First-principles data

BaNbNiAs₂ [I4̄m2] / r²SCAN / lattice parameter a 4.028 Å / lattice parameter c 13.71 Å
(112̄0) ilmenite-type ZnSiO₃ surface, film 7.1 angstroms in thickness / r²SCAN / surface energy 1.29 J/m2